rhombohedral N8 Si3 Zr3 in R3 was studied in HSE06, where its calculated E_gap equals 3.70 eV.